{"formula": "Ca3Zn2Ga", "sg": "P4/mmm", "xc": "r²SCAN", "ε_1 at 633 nm": -4.9, "imaginary dielectric function ε_2(633 nm)": 9.1}
{"formula": "C12H17NO5S", "sg": "P-1", "xc": "r²SCAN+rVV10", "electric field gradient V_zz at N [×10²¹ V/m²]": -8.47, "nitrogen electric field gradient (EFG) asymmetry parameter": 0.37, "absolute value of the nuclear quadrupole coupling constant of nitrogen [MHz]": 4.19, "frequency of the uppermost N NQR line [MHz]": 3.53, "electric field gradient V_zz at S [×10²¹ V/m²]": -1.53, "sulfur electric field gradient (EFG) asymmetry parameter": 0.09}
{"formula": "Eu3B8O16", "sg": "P-1", "xc": "r²SCAN", "saturation magnetic polarisation J_s [T]": 0.88, "P(E_F) [%]": 100}
{"formula": "Eu2ZnP2", "sg": "Cmc21", "xc": "r²SCAN", "5d orbital population per Eu atom (occupied states)": 1.7, "4f orbital population per Eu atom (occupied states)": 6.9, "centre of gravity of the occupied Eu 4f states with respect to the Fermi energy [eV]": -0.38, "3d orbital population per Zn atom (occupied states)": 9.9, "centre of gravity of the occupied Zn 3d states with respect to the Fermi energy [eV]": -8.15, "3p orbital population per P atom (occupied states)": 4.0}
{"formula": "CaMgTaN3", "sg": "P21/m", "xc": "r²SCAN", "avg. Bader charge (Ca) [e]": 1.43, "avg. Bader charge (Mg) [e]": 1.72, "avg. Bader charge (Ta) [e]": 2.54, "avg. Bader charge (N) [e]": -1.89}
{"formula": "C10H10F4N3NbO", "sg": "Cc", "xc": "r²SCAN+rVV10 shifted to the HSE06 gap", "real part of the refractive index for E ∥ b at 589 nm": 1.79, "589 nm index of refraction with vibration direction nearly normal to (001)": 1.83, "589 nm refractive index along an indicatrix axis inclined at 8° to a": 2.02}
{"formula": "V4Mo3Sn", "sg": "P4/mmm", "xc": "r²SCAN", "plasma frequency ω_p [eV]": 2.95, "rms electron group velocity at E_F [×10⁵ m/s]": 3.18, "ρλ [×10⁻¹⁶ Ω m²]": 19.8, "minimum unscreened plasma frequency [eV]": 2.62, "largest principal plasma frequency [eV]": 3.51, "best-axis ρλ [×10⁻¹⁶ Ω m²]": 14.5}
{"formula": "Au2GaBi", "sg": "C2/m", "xc": "r²SCAN", "interband ε_2 at 3 eV": 9.1, "interband ε_2 at 5 eV": 4.1}
{"formula": "La2Ir2CuSi3", "sg": "Amm2", "xc": "r²SCAN", "unscreened free-electron (Drude) plasma energy [eV]": 3.14, "smallest principal Drude plasma energy ħω_p [eV]": 2.35, "lowest bulk plasmon energy [eV]": 15.12, "solar absorptance of an opaque sample [%]": 51, "luminous transmittance of a 10 nm thick film [%]": 27, "hyperbolic spectral bandwidth Δ(ħω) [eV]": 0.00}
{"formula": "FeP2O6", "sg": "C2/c", "xc": "r²SCAN+U", "average Bader volume of Fe [Å³]": 9.5, "average Bader volume of P [Å³]": 2.8, "average Bader volume of O [Å³]": 15.6}
{"formula": "Mg30CoHfO32", "sg": "P4/mmm", "xc": "r²SCAN+U", "volume [A^3/atom]": 9}
{"formula": "Pt4Zn3Ga", "sg": "I4/mmm", "xc": "r²SCAN", "volume [A^3/atom]": 14}